First-principles data

## amorphous Te₆₆Si₃₄
r2SCAN with HSE06's shift results
remark: a learned potential made the glass; this method failed a lab check: Tauc gap, between like materials
computed Tauc gap: 1.229 eV